Ba2HfSiO6 (space group Fm-3m, cubic) by G0W0@r2SCAN (with r2SCAN's spin-orbit coupling added) => calculated lowest direct G₀W₀ quasiparticle gap including SOC 6.27 eV, calculated direct QP gap minus fundamental QP gap (G_0W_0, SOC included) 0.00 eV